Calculated properties

Compound, Space group, System, Method, Remark, Number of unpaired electrons in the 0 charge state, Number of unpaired electrons in the -1 charge state
K3Cd2SbO6, C2/m, K on Cd's site, r2SCAN with HSE06 band edges, further charges may be stable, 1, 0.00